Within B3LYP-D4/C-PCM, the intermediate in the aqueous cleavage of the Ge-S bond of Ge(OH)3-SGeH3 (a cluster model of sulfur-passivated germanium) by HF (3 further explicit waters, etchant at 1 mol/L, associative path; at this point: adduct) is found to have a germanium–sulfur separation along the bond to the leaving group of 2.225 angstrom, a Ge–F bond distance (new bond) of 1.866 angstrom and an angle subtended at the central atom by the added group and the leaving group of 92 degrees.
Within B3LYP-D4/C-PCM, the second intermediate in the aqueous cleavage of the Ge-S bond of Ge(OH)3-SGeH3 (a cluster model of sulfur-passivated germanium) by H2O2 (keeping its O-O bond) (3 further explicit waters, etchant at 1 mol/L, associative path; at this point: adduct) is found to have a germanium–sulfur separation along the bond to the leaving group of 2.698 angstrom.
Within B3LYP-D4/C-PCM, the second transition state in the aqueous cleavage of the Ge-S bond of Ge(OH)3-SGeH3 (a cluster model of sulfur-passivated germanium) by OH⁻ (3 further explicit waters, etchant at 1 mol/L, associative path; at this point: Ge-S breaks) is found to have a germanium–sulfur separation along the bond to the leaving group of 2.855 angstrom and a magnitude of the imaginary wavenumber of 102 1/cm.
the fourth transition state in the aqueous oxidation of the Ge-S bond of GeH2(OH)-SGeH3 (a cluster model of GeS2) by H2O2 (3 further explicit waters, etchant at 1 mol/L, multistep oxidation; at this point: Ge-S breaks and H transfer) was studied in B3LYP-D4/C-PCM, where its germanium–sulfur separation along the bond to the leaving group equals 3.112 angstrom and its magnitude of the imaginary wavenumber equals 472 1/cm.
the first Ge-S hydrolysis transition state (GeS2 cluster model GeH2(OH)-SGeH3, aqueous) (3 further explicit waters, in pure water, associative path; at this point: Ge-O forms and 3 H transfers) was studied in B3LYP-D4/C-PCM, where its germanium–sulfur separation along the bond to the leaving group equals 2.622 angstrom, its magnitude of the imaginary wavenumber equals 493 1/cm, its d(Ge–O) of the forming bond equals 1.944 angstrom and its attack angle relative to the bond to the leaving group equals 176 degrees.
Within B3LYP-D4/C-PCM, the intermediate species in Ge–S bond rupture via HF attack on GeH2(OH)-SGeH3 (a molecular model of GeS2) in aqueous medium (3 further explicit waters, etchant at 1 mol/L, associative path; at this point: adduct) is found to have a germanium–sulfur separation along the bond to the leaving group of 2.407 angstrom, a Ge–F bond distance (new bond) of 2.015 angstrom and an angle subtended at the central atom by the added group and the leaving group of 176 degrees.
Within B3LYP-D4/C-PCM, the intermediate in the aqueous cleavage of the Ge-S bond of Ge(OH)3-SGeH3 (a cluster model of sulfur-passivated germanium) by OH⁻ (3 further explicit waters, etchant at 1 mol/L, associative path; at this point: adduct) is found to have a germanium–sulfur separation along the bond to the leaving group of 2.287 angstrom.
the transition state in the aqueous cleavage of the Ge-S bond of GeH2(OH)-SGeH3 (a cluster model of GeS2) by HBr (3 further explicit waters, etchant at 1 mol/L, its parts already together, direct path with no adduct; at this point: Ge-Br forms, Ge-S breaks and H transfer) was studied in B3LYP-D4/C-PCM, where its germanium–sulfur separation along the bond to the leaving group equals 3.129 angstrom, its magnitude of the imaginary wavenumber equals 981 1/cm, its d(Ge–Br) of the forming bond equals 2.429 angstrom and its attack angle relative to the bond to the leaving group equals 173 degrees.